Simulation summary

With r2SCAN+rVV10, we obtain for the (001) tetragonal Mg2BaSb2 surface (I4/mmm, tetragonal) (terminated by a half layer of Ba, with Sb beneath, from the bulk band edges) a conduction band minimum below the vacuum level of 1.46 eV.
With HSE06 hybrid DFT, we obtain for the (10-1) surface of CuZn(OH)3Cl (P21/m) (ending in Zn over Cl, from the bulk band edges) a conduction band minimum below the vacuum level of 3.44 eV.
Calculations on the (010) monoclinic Zn2VO7P surface (Cm, monoclinic) (Zn-terminated, with O beneath, from the bulk band edges) with HSE06 hybrid DFT yield a conduction band minimum below the vacuum level of 4.34 eV.
Calculations on the (132) orthorhombic Zn2HgS3 surface (Fdd2, orthorhombic) (Zn2HgS3-terminated, with Zn2HgS3 beneath, from the bulk band edges) with r2SCAN meta-GGA yield a conduction band minimum below the vacuum level of 4.68 eV.
With HSE06 hybrid DFT, we obtain for the (110) monoclinic GaCuSeS surface (Cc, monoclinic) (Cu-terminated, with Se and Cu beneath, from the bulk band edges) a conduction band minimum below the vacuum level of 3.98 eV.
With HSE06 hybrid DFT, we obtain for the (010) monoclinic Sr2VO9As2 surface (Cc, monoclinic) (terminated by 2 O, with Sr and As beneath, from the bulk band edges) a conduction band minimum below the vacuum level of 3.68 eV.
With HSE06 hybrid DFT, we obtain for the (001) orthorhombic MnKO4 surface (Pnma, orthorhombic) (O-terminated, with O and K beneath, from the bulk band edges) a conduction band minimum below the vacuum level of 5.25 eV.
Calculations on the (10-2) monoclinic ordered Sr0.5Ca0.5O2 surface (C2, monoclinic) (O-terminated, with O and SrCa beneath, from the bulk band edges) with r2SCAN meta-GGA yield a conduction band minimum below the vacuum level of 1.60 eV.
When InSb (F-43m) is measured, the electron affinity is 4.6 eV. Calculations on the (11-20) wurtzite InSb surface (InSb-terminated, with InSb beneath, from the bulk band edges) with r2SCAN+rVV10 yield a conduction band minimum below the vacuum level of 4.46 eV.
With HSE06 hybrid DFT, we obtain for the (001) tetragonal Nb2MgO6 surface (P4_2/mnm, tetragonal) (terminated by a half layer of MgO2, with NbO2 beneath, from the bulk band edges) a conduction band minimum below the vacuum level of 3.04 eV.
Calculations on the (001) tetragonal ZnBeSi2As4 surface (I-4, tetragonal) (terminated by a half layer of As, with BeSi beneath, from the bulk band edges) with r2SCAN meta-GGA yield a conduction band minimum below the vacuum level of 4.21 eV.
Calculations on the (111) cubic RuTaAs surface (F-43m, cubic) (As-terminated, with Ru beneath, from the bulk band edges) with HSE06 hybrid DFT yield a conduction band minimum below the vacuum level of 4.25 eV.